Simulation summary

| Formula | Symmetry | Functional | Result |
|---|---|---|---|
| SrIn₂Sn₆ | Cmmm | DFT-r2SCAN | interband ε2 at 0.5 eV 178; interband ε2 at 0.75 eV 118; interband ε2 at 1 eV 80; interband ε2 at 1.25 eV 50; interband ε2 at 1.5 eV 37; interband ε2 at 2 eV 23 |
| YPdZn | P-62m | DFT-r2SCAN | interband ε2 at 0.5 eV 115; interband ε2 at 0.75 eV 67; interband ε2 at 1 eV 30; interband ε2 at 1.25 eV 27; interband ε2 at 1.5 eV 16; interband ε2 at 2 eV 11 |
| Sc₂WRu₅B₂ | P4/mbm | DFT-r2SCAN | interband ε2 at 3 eV 26; interband ε2 at 5 eV 14 |
| Au6Zn | R-3m | DFT-r2SCAN | interband ε2 at 3 eV 5.9; interband ε2 at 5 eV 4.6 |
| AuIn8Sn2 | C2/m | DFT-r2SCAN | interband ε2 at 0.5 eV 182; interband ε2 at 0.75 eV 112; interband ε2 at 1 eV 73; interband ε2 at 1.25 eV 48; interband ε2 at 1.5 eV 38; interband ε2 at 2 eV 22 |
| Ca₃Sn | P6₃/m | DFT-r2SCAN | interband ε2 at 0.5 eV 14; interband ε2 at 0.75 eV 13; interband ε2 at 1 eV 10; interband ε2 at 1.25 eV 13; interband ε2 at 1.5 eV 19; interband ε2 at 2 eV 19 |
| Ca2BN2 | I4/mmm | DFT-r2SCAN | interband ε2 at 0.5 eV 0.00; interband ε2 at 0.75 eV 1.7; interband ε2 at 1 eV 4.5; interband ε2 at 1.25 eV 13; interband ε2 at 1.5 eV 7.5; interband ε2 at 2 eV 3.4 |
| Ni12AlAs3 | P4/mmm | DFT-r2SCAN | interband ε2 at 3 eV 9.4; interband ε2 at 5 eV 9.0 |
| TaNb2 | Cmmm | DFT-r2SCAN | interband ε2 at 0.5 eV 41; interband ε2 at 0.75 eV 13; interband ε2 at 1 eV 9.8; interband ε2 at 1.25 eV 10; interband ε2 at 1.5 eV 11; interband ε2 at 2 eV 12 |
| Ca₂Pd₅Zn₂Sb | P4/mbm | DFT-r2SCAN | interband ε2 at 0.5 eV 40; interband ε2 at 0.75 eV 38; interband ε2 at 1 eV 34; interband ε2 at 1.25 eV 38; interband ε2 at 1.5 eV 32; interband ε2 at 2 eV 17 |
| ScHf₂Pd₂ | P4/mbm | DFT-r2SCAN | interband ε2 at 3 eV 7.7; interband ε2 at 5 eV 9.7 |
| Sc₆RuSb₂ | P6̄2m | DFT-r2SCAN | interband ε2 at 3 eV 15; interband ε2 at 5 eV 8.5 |
| Pa₂PI₂ | P3̄m1 | r2SCAN+rVV10 | interband ε2 at 0.5 eV 27; interband ε2 at 0.75 eV 16; interband ε2 at 1 eV 12; interband ε2 at 1.25 eV 7.1; interband ε2 at 1.5 eV 6.4; interband ε2 at 2 eV 5.5 |
| Mg₃Au₂In | Pmc2₁ | DFT-r2SCAN | interband ε2 at 0.5 eV 128; interband ε2 at 0.75 eV 78; interband ε2 at 1 eV 61; interband ε2 at 1.25 eV 38; interband ε2 at 1.5 eV 28; interband ε2 at 2 eV 14 |
| Hf₂CuZn₃ | Pmm2 | DFT-r2SCAN | interband ε2 at 3 eV 9.9; interband ε2 at 5 eV 11 |
| Mg14CuZn | P-6m2 | DFT-r2SCAN | interband ε2 at 3 eV 3.1; interband ε2 at 5 eV 0.69 |
| ScHfZnGa | F4̄3m | DFT-r2SCAN | interband ε2 at 0.5 eV 31; interband ε2 at 0.75 eV 29; interband ε2 at 1 eV 35; interband ε2 at 1.25 eV 35; interband ε2 at 1.5 eV 33; interband ε2 at 2 eV 23 |
| ScMg₂Au₃ | P4/mmm | DFT-r2SCAN | interband ε2 at 0.5 eV 108; interband ε2 at 0.75 eV 53; interband ε2 at 1 eV 32; interband ε2 at 1.25 eV 20; interband ε2 at 1.5 eV 13; interband ε2 at 2 eV 13 |
| La₂SnAs₄ | P4̄m2 | r2SCAN+rVV10 | interband ε2 at 3 eV 14; interband ε2 at 5 eV 7.4 |
| ScCu₄Si₂ | P4₂/mnm | DFT-r2SCAN | interband ε2 at 0.5 eV 93; interband ε2 at 0.75 eV 61; interband ε2 at 1 eV 43; interband ε2 at 1.25 eV 32; interband ε2 at 1.5 eV 17; interband ε2 at 2 eV 14 |
| CaAu₂InAl | P4/nmm | DFT-r2SCAN | interband ε2 at 3 eV 5.1; interband ε2 at 5 eV 5.7 |
| Ir₂InB₂ | Fddd | DFT-r2SCAN | interband ε2 at 3 eV 14; interband ε2 at 5 eV 11 |
| BiSn₄Te₂Se | P2/m | r2SCAN+rVV10 | interband ε2 at 3 eV 12; interband ε2 at 5 eV 2.6 |
| Rh₂MnIn | P4/mmm | DFT-r2SCAN | interband ε2 at 3 eV 11; interband ε2 at 5 eV 8.4 |